Simulation summary

Crystal, Space group, Method, Result
monoclinic CsTlBe₂F₈, No. 12, r2SCAN, average QTAIM charge of Cs 0.95 e; average QTAIM charge of Tl 2.02 e; average QTAIM charge of Be 1.78 e; average QTAIM charge of F -0.82 e
orthorhombic Sr₄MnPdO₈, No. 65, r2SCAN+U, average QTAIM charge of Sr 1.60 e; average QTAIM charge of Mn 1.99 e; average QTAIM charge of Pd 1.50 e; average QTAIM charge of O -1.23 e
monoclinic C₆H₆CuIN₂O, No. 14, r2SCAN+rVV10, average QTAIM charge of Cu 0.44 e; average QTAIM charge of C 0.28 e; average QTAIM charge of O -0.78 e; average QTAIM charge of N -1.01 e; average QTAIM charge of H 0.18 e; average QTAIM charge of I -0.44 e
trigonal Zr₆CO₂, No. 162, r2SCAN, average QTAIM charge of Zr 0.89 e; average QTAIM charge of C -2.32 e; average QTAIM charge of O -1.51 e
monoclinic Ca₃In₂Sn₄, No. 12, r2SCAN, average QTAIM charge of Ca 1.38 e; average QTAIM charge of In -0.15 e; average QTAIM charge of Sn -0.96 e
hexagonal Zr₆CrSn₂, No. 189, r2SCAN, average QTAIM charge of Zr 0.91 e; average QTAIM charge of Cr -1.85 e; average QTAIM charge of Sn -1.80 e
triclinic YAsSe₄, No. 2, r2SCAN+rVV10, average QTAIM charge of Y 1.96 e; average QTAIM charge of As 0.62 e; average QTAIM charge of Se -0.64 e
cubic ScMgRhSn, No. 216, r2SCAN, average QTAIM charge of Sc 1.37 e; average QTAIM charge of Mg 1.54 e; average QTAIM charge of Rh -1.88 e; average QTAIM charge of Sn -1.03 e
huntite-type terbium aluminum borate, -, r2SCAN, average QTAIM charge of Tb 2.28 e; average QTAIM charge of Al 2.61 e; average QTAIM charge of B 2.43 e; average QTAIM charge of O -1.65 e
monoclinic Ca₂Ni₃Al₉, No. 15, r2SCAN, average QTAIM charge of Ca 1.22 e; average QTAIM charge of Ni -3.07 e; average QTAIM charge of Al 0.75 e
tetragonal Ca₂NiRh₃Sn₄, No. 115, r2SCAN, average QTAIM charge of Ca 1.45 e; average QTAIM charge of Ni -0.40 e; average QTAIM charge of Rh -1.09 e; average QTAIM charge of Sn 0.19 e
orthorhombic TiVAs, No. 62, r2SCAN, average QTAIM charge of Ti 1.23 e; average QTAIM charge of V 0.53 e; average QTAIM charge of As -1.76 e
triclinic RbMnCr₂O₈, No. 2, r2SCAN+U, average QTAIM charge of Rb 0.92 e; average QTAIM charge of Mn 1.95 e; average QTAIM charge of Cr 2.21 e; average QTAIM charge of O -0.91 e
BaInSn3, Cmcm, r2SCAN, average QTAIM charge of Ba 1.32 e; average QTAIM charge of In -0.07 e; average QTAIM charge of Sn -0.42 e
CaBi2O5, Cmcm, r2SCAN, average QTAIM charge of Ca 1.62 e; average QTAIM charge of Bi 2.21 e; average QTAIM charge of O -1.21 e
monoclinic CsBaPO₄, No. 11, r2SCAN, average QTAIM charge of Cs 0.89 e; average QTAIM charge of Ba 1.64 e; average QTAIM charge of P 3.83 e; average QTAIM charge of O -1.59 e
tetragonal Pt₂Ge, No. 139, r2SCAN, average QTAIM charge of Pt -0.43 e; average QTAIM charge of Ge 0.86 e
orthorhombic YCuGa, No. 62, r2SCAN, average QTAIM charge of Y 1.66 e; average QTAIM charge of Cu -0.85 e; average QTAIM charge of Ga -0.81 e
tetragonal ScGaSn₂, No. 123, r2SCAN, average QTAIM charge of Sc 1.45 e; average QTAIM charge of Ga -0.41 e; average QTAIM charge of Sn -0.52 e
Ag2Sn3Br8, C2/m, r2SCAN+rVV10, average QTAIM charge of Ag 0.48 e; average QTAIM charge of Sn 1.19 e; average QTAIM charge of Br -0.57 e
orthorhombic Ti₃Nb₂Rh, No. 65, r2SCAN, average QTAIM charge of Ti 1.02 e; average QTAIM charge of Nb -0.61 e; average QTAIM charge of Rh -1.84 e
hexagonal GdCuGe, No. 194, r2SCAN, average QTAIM charge of Gd 1.60 e; average QTAIM charge of Cu -0.44 e; average QTAIM charge of Ge -1.16 e
YRhAu2, I-4m2, r2SCAN, average QTAIM charge of Y 1.77 e; average QTAIM charge of Rh -0.48 e; average QTAIM charge of Au -0.64 e
orthorhombic La₃Pt₂Zn₂Ge₄, No. 71, r2SCAN, average QTAIM charge of La 1.62 e; average QTAIM charge of Pt -1.33 e; average QTAIM charge of Zn 0.07 e; average QTAIM charge of Ge -0.58 e